Computed values

Formula  System  Theory  Remark  ¹⁷O NMR quadrupolar coupling parameter C_Q [MHz]
am-InGaZnO4  O atom (bonded to 2 In, 1 Ga and 1 Zn at 1.86 to 2.51 Å), defect-free quenched configuration #4  HSE06 on r2SCAN geometries  such values missed their lab check; a learned potential made the glass  -3.02